Relaxed structures from a DFT study of an ordered monolayer of the phosphonic acid C8H19O3P (R-PO(OH)2 → RPO3H* + ½ H2, R = octyl) on bare Al(111)

They can include metastable forms, forms that only their symmetry keeps from distorting, and reference structures, such as a clean host or a free molecule. Many lattices were held, and may come from another functional. Learned potentials proposed many of the starting structures, and made any amorphous part.

A slab (12 Al, 8 C, 18 H, 3 O and 1 P atoms), relaxed in rev-vdW-DF2 with the first 6 atoms held:
42
Lattice="-4.2304 -2.4424 0 0 -4.8848 0 0 0 42" pbc="T T F"
Al -2.82 -3.257 1
Al 0 -3.257 1
Al -1.41 -0.814 1
Al -1.41 -4.071 3.303
Al -2.82 -1.628 3.303
Al 0 -1.628 3.303
Al -2.866 -4.868 5.735
Al -1.413 -2.49 5.713
Al -4.197 -2.43 5.718
Al -1.423 -5.7 7.9
Al -0.015 -3.285 8.268
Al -2.825 -3.25 8.294
O -4.098 -5.612 10.181
O -3.005 -3.29 10.287
H -1.932 -1.87 10.805
P -3.977 -4.289 10.939
O -1.217 -1.215 11.058
H -2.481 -5.028 12.62
C -3.493 -4.595 12.647
H -0.415 -3.983 12.727
H -3.427 -3.617 13.159
C -0.253 -3.085 13.353
H -1.237 -2.584 13.426
H -3.043 -6.461 14.675
C -4.022 -5.947 14.749
H -0.971 -5.315 14.834
H -3.843 -5.047 15.368
C -0.79 -4.417 15.456
H -1.768 -3.9 15.526
H -3.597 -2.924 16.781
C -0.342 -4.846 16.852
H -1.524 -1.769 16.949
H -0.157 -3.946 17.469
H -2.321 -5.232 17.626
C -1.344 -0.866 17.564
H -4.158 -4.243 18.902
C -0.904 -1.286 18.966
H -2.088 -3.112 19.08
H -0.731 -5.269 19.58
C -1.916 -2.192 19.662
H -2.889 -1.685 19.771
H -1.579 -2.489 20.668

A slab (12 Al, 8 C, 18 H, 3 O and 1 P atoms), relaxed in rev-vdW-DF2 with the first 6 atoms held:
42
Lattice="-4.2304 -2.4424 0 0 -4.8848 0 0 0 42" pbc="T T F"
Al -2.82 -3.257 1
Al 0 -3.257 1
Al -1.41 -0.814 1
Al -1.41 -4.071 3.303
Al -2.82 -1.628 3.303
Al 0 -1.628 3.303
Al -4.192 -7.302 5.707
Al -2.851 -4.858 5.712
Al -1.406 -2.485 5.73
Al -1.413 -0.816 7.895
Al -4.21 -5.689 8.257
Al -2.835 -3.258 8.282
O -0.157 -3.164 10.169
O -2.712 -3.393 10.278
H -0.232 -0.708 10.807
P -1.359 -3.717 10.936
O -1.152 -5.301 11.081
C -1.357 -3.116 12.634
H -1.525 -2.03 12.585
H -3.425 -5.574 12.721
H -2.223 -3.567 13.152
C -0.045 -3.447 13.354
H -4.182 -6.987 13.459
H -4.227 -4.135 14.625
C -4.163 -5.236 14.731
H -2.003 -5.318 14.833
H -0.801 -3.084 15.354
C -2.871 -5.603 15.459
H -2.814 -1.82 15.561
H -2.794 -3.857 16.736
C -2.74 -4.958 16.838
H -0.58 -5.042 16.949
H -3.609 -5.244 17.46
C -1.452 -5.334 17.567
H -1.395 -1.552 17.66
H -1.365 -3.601 18.855
C -1.327 -4.702 18.953
H -3.386 -2.384 19.105
H -2.206 -4.982 19.561
C -0.05 -0.224 19.683
H -0.015 -1.315 19.835
H -4.206 -7.073 20.672

A slab (12 Al, 8 C, 18 H, 3 O and 1 P atoms), relaxed in rev-vdW-DF2 with the first 6 atoms held:
42
Lattice="-4.2304 -2.4424 0 0 -4.8848 0 0 0 42" pbc="T T F"
Al -2.82 -3.257 1
Al 0 -3.257 1
Al -1.41 -0.814 1
Al -1.41 -4.071 3.303
Al -2.82 -1.628 3.303
Al 0 -1.628 3.303
Al -4.195 -7.299 5.684
Al -2.854 -4.856 5.695
Al -1.41 -2.479 5.732
Al -1.408 -5.661 7.876
Al -4.218 -5.673 8.243
Al -2.847 -3.239 8.259
O -2.661 -3.322 10.186
O -0.105 -3.104 10.218
H -2.535 -5.759 10.738
P -1.437 -2.76 10.912
O -1.627 -1.171 11.038
H -1.345 -4.42 12.599
C -1.355 -3.319 12.624
H -3.448 -5.503 12.829
H -2.294 -2.996 13.109
C -0.133 -2.783 13.379
H -0.16 -1.677 13.399
H -0.07 -4.434 14.775
C -0.039 -3.327 14.806
H -2.119 -5.616 14.921
H -0.927 -3.015 15.388
C -2.999 -5.325 15.527
H -2.975 -4.218 15.579
C -2.859 -5.904 16.935
H -2.874 -2.125 16.877
H -0.706 -0.845 17.04
H -3.741 -5.622 17.54
C -1.588 -5.457 17.652
H -1.577 -4.351 17.717
H -1.43 -2.267 18.984
C -1.432 -1.163 19.054
H -3.497 -3.406 19.187
H -2.317 -5.785 19.661
C -0.166 -0.693 19.764
H -0.164 -4.482 19.883
H -0.068 -1.139 20.767

A slab (28 Al, 16 C, 36 H, 6 O and 2 P atoms), relaxed in rev-vdW-DF2 with the first 14 atoms held:
88
Lattice="-9.8709 -2.4424 0 0 -4.8848 0 0 0 42" pbc="T T F"
Al -7.051 -5.699 1
Al -4.23 -5.699 1
Al -8.461 -3.257 1
Al -5.641 -3.257 1
Al -2.82 -3.257 1
Al 0 -3.257 1
Al -1.41 -0.814 1
Al -8.461 -6.513 3.303
Al -7.051 -4.071 3.303
Al -4.23 -4.071 3.303
Al -1.41 -4.071 3.303
Al -5.641 -1.628 3.303
Al -2.82 -1.628 3.303
Al 0 -1.628 3.303
Al -9.869 -7.298 5.611
Al -8.459 -4.914 5.624
Al -2.858 -4.902 5.595
Al -1.386 -2.46 5.599
Al -4.267 -2.412 5.641
Al -5.656 -4.884 5.659
Al -7.027 -2.426 5.658
Al -8.521 -3.257 7.899
Al -2.805 -3.266 7.861
Al -1.398 -0.812 7.873
Al -5.642 -3.319 8.055
Al -7.152 -5.702 8.156
Al -4.12 -5.674 8.242
Al -0.068 -3.25 8.358
O -5.693 -3.148 9.92
O -4.338 -5.879 10.117
O -6.897 -5.82 10.148
O -0.194 -3.211 10.344
P -5.614 -1.746 10.56
H -0.564 -4.976 10.775
H -7.626 -4.757 10.887
P -9.776 -4.589 11.411
O -8.285 -4.107 11.384
O -0.815 -0.86 11.361
H -4.374 -3.796 12.025
C -5.601 -2.03 12.335
H -6.575 -2.501 12.553
H -3.497 -2.426 12.715
C -4.458 -2.971 12.757
H -8.801 -6.954 12.939
H -5.563 -5.952 12.872
H -1.207 -3.409 12.948
C -0.281 -2.816 13.04
C -9.008 -6.102 13.609
H -8.084 -5.495 13.63
H -0.498 -1.958 13.703
H -3.453 -5.306 13.879
H -5.665 -4.076 14.164
C -4.691 -3.546 14.156
C -3.596 -4.503 14.628
H -2.633 -3.961 14.673
H -4.798 -2.723 14.888
C -9.311 -6.609 15.017
H -0.37 -4.767 14.999
H -8.003 -3.445 14.956
C -8.176 -2.562 15.601
H -7.234 -1.979 15.57
H -9.517 -5.747 15.683
H -2.651 -1.993 15.774
H -4.857 -5.655 15.959
C -3.891 -5.114 15.999
C -2.798 -1.172 16.502
H -1.835 -0.629 16.541
H -4.038 -4.302 16.735
H -7.183 -4.782 16.954
C -8.44 -3.023 17.033
H -9.393 -3.587 17.065
H -6.362 -3.335 17.546
C -7.318 -3.892 17.6
H -1.81 -3.518 17.663
H -8.591 -2.138 17.682
H -4.055 -2.306 17.848
C -3.091 -1.763 17.882
C -1.988 -2.698 18.378
H -1.037 -2.154 18.501
H -3.235 -0.94 18.606
H -6.255 -6.097 18.972
C -7.556 -4.346 19.04
H -8.499 -4.922 19.091
H -2.241 -3.148 19.351
C -6.407 -5.193 19.586
H -5.461 -4.626 19.575
H -7.705 -3.459 19.683
H -6.593 -5.516 20.622

A slab (28 Al, 16 C, 36 H, 6 O and 2 P atoms), relaxed in rev-vdW-DF2 with the first 14 atoms held:
88
Lattice="-9.8709 -2.4424 0 0 -4.8848 0 0 0 42" pbc="T T F"
Al -7.051 -5.699 1
Al -4.23 -5.699 1
Al -8.461 -3.257 1
Al -5.641 -3.257 1
Al -2.82 -3.257 1
Al 0 -3.257 1
Al -1.41 -0.814 1
Al -8.461 -6.513 3.303
Al -7.051 -4.071 3.303
Al -4.23 -4.071 3.303
Al -1.41 -4.071 3.303
Al -5.641 -1.628 3.303
Al -2.82 -1.628 3.303
Al 0 -1.628 3.303
Al -8.435 -4.909 5.571
Al -4.237 -2.483 5.643
Al -7.012 -2.415 5.605
Al -1.465 -2.421 5.605
Al -0.033 -0.032 5.579
Al -5.662 -4.866 5.675
Al -2.812 -4.868 5.659
Al -8.42 -3.282 7.811
Al -0.023 -3.272 7.785
Al -4.222 -5.782 7.905
Al -7.14 -5.752 8.246
Al -1.318 -0.853 8.242
Al -5.636 -3.303 8.28
Al -2.815 -3.299 8.261
O -7.292 -5.502 10.153
O -2.715 -3.517 10.161
O -1.096 -0.646 10.185
O -5.67 -3.509 10.255
P -1.642 -4.29 10.935
H -0.588 -2.372 10.871
H -5.209 -1.849 10.889
P -6.214 -4.772 10.961
O -5.046 -5.825 11.277
O -0.466 -3.265 11.297
H -7.796 -2.457 11.99
H -3.033 -5.633 12.241
C -2.267 -4.884 12.503
H -8.845 -3.776 12.521
C -6.738 -4.274 12.607
C -7.888 -3.267 12.736
H -3.613 -3.225 12.837
H -1.438 -0.535 13
H -5.818 -3.852 13.056
H -6.959 -5.195 13.171
C -2.86 -3.802 13.407
H -9.162 -5.86 13.74
H -2.076 -3.078 13.699
C -7.894 -2.691 14.159
H -4.261 -5.155 14.344
H -6.947 -2.137 14.317
H -0.139 -4.798 14.435
C -9.07 -6.662 14.497
C -3.506 -4.405 14.654
H -7.867 -3.525 14.888
H -4.896 -2.78 14.977
H -2.744 -4.971 15.226
C -4.165 -3.37 15.564
H -0.377 -1.916 15.552
C -8.955 -6.062 15.898
H -3.409 -2.641 15.914
H -8.016 -5.477 15.972
H -1.199 -3.326 16.227
C -0.266 -2.735 16.29
H -5.601 -4.751 16.396
H -8.855 -6.881 16.636
C -4.871 -4.001 16.763
H -6.33 -2.432 17.05
H -4.135 -4.571 17.364
H -1.469 -0.443 17.388
H -9.079 -3.986 17.745
C -5.593 -2.993 17.657
C -0.135 -2.142 17.693
H -4.87 -2.239 18.025
H -2.263 -1.863 18.105
C -1.328 -1.277 18.096
H -0.006 -2.963 18.423
H -6.981 -4.432 18.467
C -6.304 -3.644 18.843
H -7.85 -2.122 19.09
H -1.195 -0.844 19.1
H -5.56 -4.165 19.473
C -7.094 -2.652 19.695
H -6.431 -1.888 20.133
H -7.619 -3.155 20.522

A slab (28 Al, 16 C, 36 H, 6 O and 2 P atoms), relaxed in rev-vdW-DF2 with the first 14 atoms held:
88
Lattice="-9.8709 -2.4424 0 0 -4.8848 0 0 0 42" pbc="T T F"
Al -7.051 -5.699 1
Al -4.23 -5.699 1
Al -8.461 -3.257 1
Al -5.641 -3.257 1
Al -2.82 -3.257 1
Al 0 -3.257 1
Al -1.41 -0.814 1
Al -8.461 -6.513 3.303
Al -7.051 -4.071 3.303
Al -4.23 -4.071 3.303
Al -1.41 -4.071 3.303
Al -5.641 -1.628 3.303
Al -2.82 -1.628 3.303
Al 0 -1.628 3.303
Al -8.454 -4.893 5.621
Al -5.673 -4.912 5.594
Al -4.214 -2.466 5.59
Al -7.078 -2.408 5.619
Al -1.44 -2.419 5.641
Al -0.032 -0.016 5.624
Al -2.793 -4.847 5.673
Al -4.263 -5.751 7.848
Al -9.848 -5.712 7.902
Al -5.688 -3.277 7.868
Al -8.44 -3.268 7.967
Al -1.396 -0.878 8.214
Al -2.914 -3.271 8.321
Al -7.03 -5.689 8.484
O -1.513 -0.785 10.046
O -2.923 -3.536 10.158
O -6.8 -5.664 10.351
P -1.979 -4.49 10.922
H -6.307 -3.903 10.931
O -8.492 -2.54 11.194
H -9.705 -6.655 11.333
O -6.004 -3.037 11.319
O -0.741 -3.685 11.439
P -7.135 -1.905 11.384
H -3.711 -5.709 12.007
C -2.826 -5.15 12.362
H -8.359 -4.417 12.64
H -2.129 -1.008 12.795
C -6.937 -6.031 13.009
H -6.022 -5.414 12.989
H -3.969 -3.41 12.958
H -9.056 -5.831 13.422
C -8.159 -5.188 13.405
C -3.195 -4.071 13.39
H -2.31 -3.437 13.587
H -6.769 -1.962 13.735
H -9.377 -2.899 14.424
H -4.534 -5.351 14.522
C -3.691 -4.66 14.712
C -7.994 -4.53 14.775
H -7.088 -3.892 14.779
H -2.892 -5.281 15.162
C -9.209 -3.692 15.179
H -4.869 -2.918 15.216
H -0.246 -1.887 15.153
H -7.815 -5.31 15.543
C -4.136 -3.59 15.709
H -3.273 -2.947 15.975
H -0.564 -3.859 16.265
C -9.063 -3.067 16.567
H -8.15 -2.439 16.589
H -5.608 -4.825 16.695
C -0.391 -4.668 17.003
C -4.762 -4.168 16.977
H -1.306 -0.407 16.987
H -8.892 -3.87 17.311
H -5.954 -2.419 17.423
H -4.03 -4.825 17.486
C -5.26 -3.102 17.953
H -1.632 -2.418 18.119
H -4.41 -2.471 18.28
H -9.176 -5.877 18.406
C -0.219 -4.059 18.396
H -6.82 -4.302 18.838
C -1.42 -3.225 18.842
H -2.327 -3.848 18.917
H -0.037 -4.871 19.126
C -5.965 -3.686 19.177
H -5.279 -4.382 19.694
H -7.155 -1.924 19.665
H -1.251 -2.759 19.826
C -6.454 -2.62 20.155
H -5.611 -2.022 20.541
H -6.972 -3.066 21.019

A slab (16 Al, 8 C, 18 H, 3 O and 1 P atoms), relaxed in rev-vdW-DF2 with the first 8 atoms held:
46
Lattice="-5.6405 0 0 0 -4.8848 0 0 0 42" pbc="T T F"
Al -2.82 -3.257 1
Al 0 -3.257 1
Al -4.23 -0.814 1
Al -1.41 -0.814 1
Al -4.23 -4.071 3.303
Al -1.41 -4.071 3.303
Al -2.82 -1.628 3.303
Al 0 -1.628 3.303
Al -4.246 -2.457 5.636
Al -2.803 -0.009 5.642
Al -0.039 -4.845 5.657
Al -1.373 -2.397 5.708
Al -2.796 -3.288 7.899
Al -4.27 -0.826 7.855
Al -5.592 -3.277 8.269
Al -1.474 -0.812 8.257
O -5.521 -3.092 10.234
O -1.474 -1.059 10.157
H -4.97 -4.776 10.888
P -0.391 -1.811 10.94
O -4.809 -0.818 11.22
H -1.996 -4.091 11.931
H -3.063 -2.718 12.245
C -2.161 -3.239 12.616
C -0.967 -2.277 12.574
H -0.089 -2.728 13.074
H -1.188 -1.343 13.121
H -3.45 -0.667 13.529
H -4.489 -4.199 13.947
C -2.372 -3.743 14.049
C -3.545 -4.704 14.232
H -1.443 -4.245 14.386
H -2.497 -2.876 14.727
H -4.751 -2.143 15.19
H -0.139 -0.773 15.616
C -3.66 -0.336 15.668
C -4.836 -1.287 15.887
H -2.718 -0.852 15.942
H -3.744 -4.364 16.364
H -0.455 -3.599 16.805
H -1.447 -2.226 17.343
C -4.945 -1.815 17.319
C -0.494 -2.755 17.514
H -4.007 -2.338 17.583
H -5.024 -0.962 18.018
H -0.523 -3.173 18.533

A slab (16 Al, 8 C, 18 H, 3 O and 1 P atoms), relaxed in rev-vdW-DF2 with the first 8 atoms held:
46
Lattice="2.8203 4.8848 0 -2.8203 4.8848 0 0 0 42" pbc="T T F"
Al 0 1.628 1
Al -1.41 4.071 1
Al 1.41 4.071 1
Al 0 6.513 1
Al 0 3.257 3.303
Al -1.41 5.699 3.303
Al 1.41 5.699 3.303
Al 0 8.141 3.303
Al -1.407 2.452 5.642
Al 1.405 2.452 5.645
Al -0.002 4.862 5.685
Al 0.001 9.733 5.724
Al -0.007 1.704 7.917
Al 0 6.579 7.924
Al 1.381 4.112 8.349
Al -1.388 4.123 8.393
O 1.526 4.126 10.233
O -1.556 4.175 10.283
H -0.123 1.757 10.803
P -0.037 9.347 11.051
O -0.085 1.104 11.547
H 0.205 7.378 12.262
H 0.62 3.339 12.623
C -0.046 8.41 12.576
H -2.029 3.881 13.204
C 1.44 3.534 13.334
H 1.257 4.536 13.765
H -1.054 6.394 13.998
H -0.661 1.948 14.267
C 1.423 2.469 14.433
C 0.046 2.253 15.061
H -0.661 7.616 15.218
H -0.335 3.211 15.468
H -2.332 5.141 15.758
H 0.816 5.461 15.961
C 0.062 1.196 16.166
C 1.507 5.784 16.765
H 0.752 1.515 16.971
H 1.077 6.718 17.178
H 1.981 3.789 17.446
H -0.532 4.067 17.676
C 1.545 4.717 17.861
C 0.167 4.417 18.453
H 2.233 5.044 18.663
H -0.272 5.32 18.908
H 0.219 3.64 19.232

A slab (16 Al, 8 C, 18 H, 3 O and 1 P atoms), relaxed in rev-vdW-DF2 with the first 8 atoms held:
46
Lattice="-5.6405 0 0 0 -4.8848 0 0 0 42" pbc="T T F"
Al -2.82 -3.257 1
Al 0 -3.257 1
Al -4.23 -0.814 1
Al -1.41 -0.814 1
Al -4.23 -4.071 3.303
Al -1.41 -4.071 3.303
Al -2.82 -1.628 3.303
Al 0 -1.628 3.303
Al -4.243 -2.455 5.64
Al -2.804 -0.014 5.636
Al -0.036 -4.842 5.7
Al -1.372 -2.401 5.665
Al -2.785 -3.268 7.867
Al -4.259 -0.847 7.887
Al -5.599 -3.254 8.203
Al -1.479 -0.829 8.312
O -5.515 -3.502 10.081
O -1.501 -0.623 10.281
P -0.837 -4.293 10.974
H -1.876 -2.374 11.073
O -1.94 -3.265 11.515
H -4.892 -0.775 12.006
H -4.269 -3.2 12.442
C -5.593 -0.019 12.412
H -0.667 -0.558 13.062
C -4.831 -3.811 13.169
H -5.548 -3.141 13.676
H -3.167 -0.209 13.663
H -2.465 -2.737 14.113
C -3.845 -4.389 14.185
C -3.013 -3.313 14.883
H -4.39 -0.107 14.939
H -1.366 -4.617 15.402
H -3.688 -2.593 15.384
H -0.615 -2.234 15.788
C -2.022 -3.876 15.901
C -1.157 -2.806 16.568
H -2.573 -4.439 16.681
H -5.146 -4.112 17.051
H -1.809 -2.072 17.081
H -4.362 -1.728 17.466
C -0.149 -3.376 17.566
C -4.921 -2.304 18.224
H -0.693 -3.943 18.346
H -5.537 -1.587 18.793
H -4.187 -2.743 18.919
